compound, space group, system, functional, remark, result, experimental value
KMgP, "P4/nmm, #129", -, r²SCAN, -, computed smallest direct gap 2.354 eV, -
Sc2PdPtZn, "Cm, #8", -, MACE-MPA-0 (machine-learned potential), -, highest Γ-point phonon frequency of the simulation cell 238.5 1/cm; ΔE_mix vs. Immm Sc2Pd2Zn and Immm Sc2Pt2Zn -8.184 meV per atom, -
Sc3BiSe4Te2, Cm, -, r2SCAN+rVV10, without LO-TO splitting, highest optical phonon frequency at Γ 275 1/cm, -
TaMoAuPt, Pmmm, -, HSE06, -, volume 16 Å^3/atom, -
SrLaYF8, "C2, #5", -, PBEsol, doubtful: the cell and its end members may not have kept one structure, ΔE_mix vs. C2/m SrY2F8 and C2/m SrLa2F8 8.655 meV per atom, -
Mg2Hf2AsP3, Pm, -, PBEsol, -, N(E) within ~0.2 eV of E_F 0.183 states/eV per atom, -
KIrS2, "R3m, #160", uniaxially strained by -1.5% along [0001], r²SCAN, without LO-TO splitting, highest optical phonon frequency at Γ 349 1/cm, -
SnPb3STeSe2, "Pmm2, #25", uniaxially strained by +2% along [100], r²SCAN, without LO-TO splitting, highest optical phonon frequency at Γ 199 1/cm, -
2H-ScCuO2, -, pressure: 5 GPa, PET-OMat-S+D3(BJ) (machine-learned potential), -, "orientation-averaged phonon thermal conductivity at 300 K 15.80 W/(m·K); lattice contribution to the thermal conductivity normal to the c axis at 300 K 15.69 W/(m·K); κ_L along the c axis at 300 K 16.03 W/(m·K); mean phonon thermal conductivity κ_ph at 300 K, excluding phonon-isotope scattering 16.07 W/(m·K)", -
Mg2CoZn2Cu, "C2/m, #12", -, r²SCAN, -, volume 14 Å^3/atom, -
CdGa2O4, "P-42m, #111", ε_biax = +1.2% in the (001) plane, mBEEF, -, elastic strain energy 7.311 meV per atom; avg. in-plane stress (+ = tension) 2.226 GPa, -
Na4RaP2, R-3m, -, r2SCAN+D3(BJ)+SOC, -, average electron effective mass 0.15 m0, -
CaF2, "Fm-3m, #225", +1.12% [110]/[001] shear strain, HSE06, -, lowest optical-branch frequency at the BZ center (negative for an imaginary mode) 244.5 1/cm, -
tetragonal BaO2, "I4/mmm, #139", +3% [001]/[110] shear strain, WC, -, computed smallest direct gap 2.174 eV, -
Rb2ZnO2, "Ibam, #72", -, r²SCAN, -, average electron effective mass 0.34 m0, -
MgP, "I4/mmm, #139", -, r²SCAN, -, lowest optical-branch frequency at the BZ center (negative for an imaginary mode) 104.0 1/cm, -
Ca6InGaO2, "Fm-3m, #225", pressure: 1 GPa, HSE06, -, volume 22 Å^3/atom, -
SbAsSSe2, "C2/m, #12", -, SCAN+rVV10, -, ΔE_f -0.2 eV per atom, -
SrEuIr4Ge4, "Cmmm, #65", -, PBEsol, -, magnetic moment 0.7 Bohr magnetons per atom, -
YAl2N3, "Cmc21, #36", -, r²SCAN, without LO-TO splitting, highest optical phonon frequency at Γ 757 1/cm, -
Ge4SSe2Te, P4mm, -, r²SCAN, -, hole effective mass m_h* harmonically averaged over directions 0.102 m0, -
GaAl2N2As, "P21, #4", -, LDA, doubtful, average electron effective mass 0.37 m0, -
Mo2C, "P-3m1, #164", -, r²SCAN, -, unit-cell parameter a 3.053 Å; lattice constant c 4.643 Å; density 9.033 g/cm³; average nearest-neighbor distance 2.111 Å; mean separation ⟨d⟩ between molybdenum and its 3 closest neighbors 2.111 Å, "a = 3.002, c = 4.729 Å (Mo2C type, pseudohexagonal), density 9.06 g/cm³ (Mo2C type, hexagonal, x-ray)"
BaHN, "I4mm, #107", -, r²SCAN, -, average electron effective mass 0.46 m0, -